First-principles data

Formula  System  Functional  Remark  Result
Mn at the Σ9 symmetric tilt GB in bcc Mo with boundary plane (114) and tilt axis [1-10]  substitutional at Mo site, 2.37 solute atoms/nm²  r²SCAN + Landauer transport  this method missed its lab check on pure metals' clean boundaries; what a magnetic solute adds depends strongly on the functional; the functionals differ on the solute's moment; may not be converged  specific resistance added to the clean boundary's -0.010 fΩ m²; specific resistance 0.881 fΩ m²; mean electron reflection probability 52.0 %; Landauer conductance per area 0.5902 ×10¹⁵ S/m²
O interstitial at the asymmetric 22° (10 -9 -1 7)/(5 -11 6 7) grain boundary in hcp Ru  MLIP stability rank 11/136 (rank 1 most stable), solute coverage 0.84 atoms/nm²  LAK + Landauer transport  the same calculation in r2SCAN missed its lab check on pure metals' clean boundaries; the solute changed the boundary's structure  specific resistance added to the clean boundary's 0.012 fΩ m²; specific resistance 0.676 fΩ m²; mean electron reflection probability (incident from the (10 -9 -1 7) grain) 51.3 %; mean electron reflection probability (incident from the (5 -11 6 7) grain) 52.4 %; Landauer conductance per area 0.7671 ×10¹⁵ S/m²